Calculated properties

Task: estimate the r2SCAN result for BaSrTi2O6 (Pmma) (2 + 2 superlattice) (remark: doubtful).
Answer: hole effective mass (harmonic mean over directions) 1.190 m0

Q: What does PBE give for Li2AgAuPd2O4 (Pmm2) (2 + 2 superlattice) (remark: doubtful: the gap is so narrow that the bands may be inverted)?
A: The hole effective mass (harmonic mean over directions) is 0.477 m0.

Q: What does PBE give for BaCdBiF (P4/nmm) (remark: doubtful: the gap is so narrow that the bands may be inverted)?
A: The hole effective mass (harmonic mean over directions) is 0.210 m0.

Task: estimate the WC result for Pb2HfZrO6 (P4mm) (1 + 1 superlattice).
Answer: hole effective mass (harmonic mean over directions) 0.572 m0

Task: estimate the r2SCAN+rVV10 result for GeS2 (germanium disulfide) (Ibam).
Answer: hole effective mass (harmonic mean over directions) 1.846 m0

Task: estimate the SCAN result for GeSi2C3 (P63mc).
Answer: hole effective mass (harmonic mean over directions) 0.549 m0

Q: What does PBEsol give for PbBr2 (lead bromide) (P42/mnm)?
A: The hole effective mass (harmonic mean over directions) is 0.959 m0.

Q: What does r2SCAN give for BaPbHfSnO6 (P4mm) (m/n superlattice, m = 1, n = 1) (remark: doubtful)?
A: The hole effective mass (harmonic mean over directions) is 1.707 m0.

Task: estimate the PBE result for La2ScAlO6 (P4/mmm) (m/n superlattice, m = 2, n = 2).
Answer: hole effective mass (harmonic mean over directions) 0.786 m0

Task: estimate the PW91 result for Tl2TeCl6 (Fm-3m).
Answer: hole effective mass (harmonic mean over directions) 4.550 m0

Q: What does WC give for CsSnClI2 (P4/mmm) (remark: doubtful: the gap is so narrow that the bands may be inverted)?
A: The hole effective mass (harmonic mean over directions) is 0.033 m0.

Q: What does PBEsol give for 2H-copper gallium oxide (P63/mmc) (remark: doubtful)?
A: The hole effective mass (harmonic mean over directions) is 3.482 m0.

Task: estimate the LDA result for ordered Na0.5Li0.5NbO3 (R3).
Answer: hole effective mass (harmonic mean over directions) 2.391 m0

Q: What does LDA give for Cu2ScAlO4 (P-3m1) (m/n superlattice, m = 1, n = 1)?
A: The hole effective mass (harmonic mean over directions) is 1.095 m0.

Task: estimate the PBEsol result for LiCuClBr (Pm) (1 + 1 superlattice) (remark: doubtful).
Answer: hole effective mass (harmonic mean over directions) 1.059 m0

Task: estimate the PBE result for ScInN2 (P3m1) (2 + 2 superlattice).
Answer: hole effective mass (harmonic mean over directions) 0.573 m0